DFT results

r²SCAN run on BiIn3Te4 (I4/mmm) (remark: doubtful) finished: density of states N(E) averaged over approximately EF ± 0.2 eV = 0.503 states/eV per atom